Simulation summary

Within PBEsol+DMFT, Ni2AuCu [C2/m] is found to have a largest long-lived d-shell local moment in the paramagnetic state of 0.354 Bohr magnetons, a maximum instantaneous local moment of a d shell of 1.007 Bohr magnetons and a quasiparticle mass renormalisation of 2.412.

Within PBEsol+DMFT, Ba2FeTaO6 [Fm-3m] (on the lattice of Ba2AlTaO6) is found to have a largest long-lived d-shell local moment in the paramagnetic state of 4.678 Bohr magnetons and a maximum instantaneous local moment of a d shell of 4.708 Bohr magnetons.

Within PBEsol+DMFT, zincblende cupric oxide (-2.4% strain applied along the [110] axis) is found to have a largest long-lived d-shell local moment in the paramagnetic state of 0.934 Bohr magnetons and a maximum instantaneous local moment of a d shell of 0.972 Bohr magnetons.

Sc2IrNi3 [No. 166] was studied in PBEsol+DMFT, where its largest long-lived d-shell local moment in the paramagnetic state equals 0.092 Bohr magnetons, its maximum instantaneous local moment of a d shell equals 1.030 Bohr magnetons and its quasiparticle mass renormalisation equals 1.301.

MgIrNi2C [No. 123] was studied in PBEsol+DMFT, where its largest long-lived d-shell local moment in the paramagnetic state equals 0.087 Bohr magnetons, its maximum instantaneous local moment of a d shell equals 0.987 Bohr magnetons and its quasiparticle mass renormalisation equals 1.241.

CoCu5 [No. 65] was studied in PBEsol+DMFT, where its largest long-lived d-shell local moment in the paramagnetic state equals 1.269 Bohr magnetons, its maximum instantaneous local moment of a d shell equals 1.688 Bohr magnetons and its quasiparticle mass renormalisation equals 3.913.

Within PBEsol+DMFT, Ni3Rh [No. 221] is found to have a largest long-lived d-shell local moment in the paramagnetic state of 0.268 Bohr magnetons, a maximum instantaneous local moment of a d shell of 1.228 Bohr magnetons and a quasiparticle mass renormalisation of 1.813.

Within PBEsol+DMFT, CoCu7 [No. 69] is found to have a largest long-lived d-shell local moment in the paramagnetic state of 1.241 Bohr magnetons, a maximum instantaneous local moment of a d shell of 1.675 Bohr magnetons and a quasiparticle mass renormalisation of 3.608.

Within PBEsol+DMFT, TaVGe [P4/nmm] is found to have a largest long-lived d-shell local moment in the paramagnetic state of 0.131 Bohr magnetons, a maximum instantaneous local moment of a d shell of 1.805 Bohr magnetons and a quasiparticle mass renormalisation of 1.125.

L12 VIr3 (-1.5% strain applied along the [001] axis) was studied in PBEsol+DMFT, where its largest long-lived d-shell local moment in the paramagnetic state equals 0.158 Bohr magnetons, its maximum instantaneous local moment of a d shell equals 1.814 Bohr magnetons and its quasiparticle mass renormalisation equals 1.094.

Within PBEsol+DMFT, niobium monosulfide [No. 187] is found to have a largest long-lived d-shell local moment in the paramagnetic state of 0.112 Bohr magnetons, a maximum instantaneous local moment of a d shell of 1.718 Bohr magnetons and a quasiparticle mass renormalisation of 1.117.

Within PBEsol+DMFT, MnRuNiAl [No. 216] (+2.25% strain applied along the [001] axis) is found to have a largest long-lived d-shell local moment in the paramagnetic state of 3.405 Bohr magnetons and a maximum instantaneous local moment of a d shell of 3.604 Bohr magnetons.

CoIr3 [P4/mmm] was studied in PBEsol+DMFT, where its largest long-lived d-shell local moment in the paramagnetic state equals 0.394 Bohr magnetons, its maximum instantaneous local moment of a d shell equals 1.527 Bohr magnetons and its quasiparticle mass renormalisation equals 1.209.

Within PBEsol+DMFT, Ti2Ga [Immm] is found to have a largest long-lived d-shell local moment in the paramagnetic state of 0.128 Bohr magnetons, a maximum instantaneous local moment of a d shell of 1.652 Bohr magnetons and a quasiparticle mass renormalisation of 1.182.

WMoPt2 [I4/mmm] (on the lattice of WMoRh2) was studied in PBEsol+DMFT, where its largest long-lived d-shell local moment in the paramagnetic state equals 0.153 Bohr magnetons, its maximum instantaneous local moment of a d shell equals 1.743 Bohr magnetons and its quasiparticle mass renormalisation equals 1.075.

Within PBEsol+DMFT, Mn2CdHgS3Se [No. 6] (remark: not the ground state) is found to have a largest long-lived d-shell local moment in the paramagnetic state of 4.810 Bohr magnetons and a maximum instantaneous local moment of a d shell of 4.830 Bohr magnetons.